Calculated properties

formula, symmetry, case, functional, volume [Å³/atom]
BiIr2NbS8, Pmn21, -2% biaxial strain in the (001) plane, PET-MAD-S 1.6+D3(BJ) (machine-learned potential), 20.0